crystal & system & method & remark & ¹⁷O quadrupole coupling constant (C_Q) [MHz] \\
\hline
am-InGaZnO$_{4}$ & O atom (bonded to 3 In and 1 Zn; 3.66 Å from the defect) at an O vacancy (charge 0; the missing O was bonded to 1 In and 3 Zn; nearest metals In at 1.5 Å, Zn at 2.0 Å, Zn at 2.1 Å, Zn at 2.2 Å and Ga at 3.9 Å) & HSE06 on r2SCAN geometries & such values missed their lab check; a learned potential made the glass & 2.64 \\